Computed values

cubic AuScGe (#216) by DFT (r2SCAN) => net magnetic moment μ 0.00 μB per atom
hexagonal lead chloride hydroxide (#186) by hybrid DFT (HSE06) => calculated band gap E_g 4.21 eV
cubic AgPd2Sc (#225) by DFT (PBE) => mean atomic volume 17.1 A^3/atom
monoclinic CdCs2Br2Cl2 (#11) by r2SCAN+rVV10 => mean atomic volume 37.0 A^3/atom
orthorhombic stannous selenide (#62) by vdW-DF-cx => crystal density 6.26 g/cm3, E_hull (compound itself excluded from the hull) -88 meV per atom [expt.: density = 6.13 g/cm³]
trigonal hafnium molybdate (#164) by DFT (r2SCAN) => E_f -2.55 eV per atom
orthorhombic Ti2OF5 (#44) by r2SCAN+U => mean atomic volume 14.2 A^3/atom
orthorhombic Bi3NF6 (#57), compare: mixture by LDA against the same mixture => energy above the competing phase assemblage in the local-density approximation 90 meV per atom
RbTaS3 (P63mc) by r2SCAN+rVV10 => net magnetic moment μ 0.00 μB per atom
YScSe3 (Pnma) by hybrid DFT (HSE06) => calculated direct band gap 2.34 eV
rhombohedral CoSr4O5 (#166) by r2SCAN+U => highest magnetic moment on any atom 2.37 μB, μ_0M 0.00 T, energy change from FM to the most stable non-FM ordering -6 meV per magnetic atom
high tridymite (silicon(IV) oxide) by DFT (PBE) => net magnetic moment μ 0.00 μB per atom